Calculated properties

## CH2NH2* → CHNH2* + H* on Ru(10-15)
harmonic transition-state theory on r2SCAN+rVV10//rev-vdW-DF2 results
remark: the same calculation in rev-vdW-DF2 missed its lab check on barriers
log10 k_fwd (s⁻¹) at 200 °C: 7.4
log10 k_fwd (s⁻¹) at 300 °C: 8.3
log10 k_fwd (s⁻¹) at 400 °C: 9.0
log10 kb (s⁻¹ per site, unit coverages) at 300 °C: 6.8

## reaction of adsorbed cyclo[CCHCHCHCHCH] with adsorbed O to adsorbed cyclo[CCCHCHCHCH] and OH on Rh(211)
harmonic transition-state theory on rev-vdW-DF2 results
remark: this method missed its lab check on barriers
lg(kf/s⁻¹) at 200 °C, site-normalised, unit coverages: 1.1
lg(kf/s⁻¹) at 300 °C, site-normalised, unit coverages: 3.2
lg(kf/s⁻¹) at 400 °C, site-normalised, unit coverages: 4.6
log10 kb (s⁻¹ per site, unit coverages) at 300 °C: 3.2

## NH2NH* → NHNH* + H* on Ir(111)
harmonic transition-state theory on r2SCAN+rVV10//rev-vdW-DF2 results
remark: the same calculation in rev-vdW-DF2 missed its lab check on barriers
log10 k_fwd (s⁻¹) at 200 °C: 3.2
log10 k_fwd (s⁻¹) at 300 °C: 5.0
log10 k_fwd (s⁻¹) at 400 °C: 6.3
log10 kb (s⁻¹ per site, unit coverages) at 300 °C: 5.3

## PH2* → PH* + H* on the Si-terminated Mo3Si(110) surface
harmonic transition-state theory on r2SCAN+rVV10//rev-vdW-DF2 results
remark: the same calculation in rev-vdW-DF2 missed its lab check on barriers
log10 k_fwd (s⁻¹) at 200 °C: 11.3
log10 k_fwd (s⁻¹) at 300 °C: 11.6
log10 k_fwd (s⁻¹) at 400 °C: 11.8
log10 kb (s⁻¹ per site, unit coverages) at 300 °C: 7.9

## reaction MoCp2Cl2* + H* → MoCp2Cl* + HCl* on Mo(110)
harmonic transition-state theory on RPBE//rev-vdW-DF2 results
remark: the barrier may be far too high, as the path may not begin at the reactant's lowest pose; probably too high; only an estimate, as no saddle converged
lg(kf/s⁻¹) at 200 °C, site-normalised, unit coverages: -13.4
lg(kf/s⁻¹) at 300 °C, site-normalised, unit coverages: -8.4
lg(kf/s⁻¹) at 400 °C, site-normalised, unit coverages: -4.9
log10 kb (s⁻¹ per site, unit coverages) at 300 °C: -12.1

## elementary step CH3CH* → CH3* + CH* on Al3Sc(111) with mixed Al/Sc termination
harmonic transition-state theory on RPBE//rev-vdW-DF2 results
log10 k_fwd (s⁻¹) at 200 °C: -4.8
log10 k_fwd (s⁻¹) at 300 °C: -1.4
log10 k_fwd (s⁻¹) at 400 °C: 0.9
log10 kb (s⁻¹ per site, unit coverages) at 300 °C: 3.0

## loss of one H atom from adsorbed SiH4 to the surface, forming SiH3* and H*, on Si-terminated MoSi2(112) in the tetragonal phase
harmonic transition-state theory on optB88-vdW//rev-vdW-DF2 results
remark: the same calculation in rev-vdW-DF2 missed its lab check on barriers
log10 k_fwd (s⁻¹) at 200 °C: 5.5
log10 k_fwd (s⁻¹) at 300 °C: 6.4
log10 k_fwd (s⁻¹) at 400 °C: 7.0
log10 kb (s⁻¹ per site, unit coverages) at 300 °C: -1.6
log10 of the reactive sticking coefficient at 300 °C: -4.9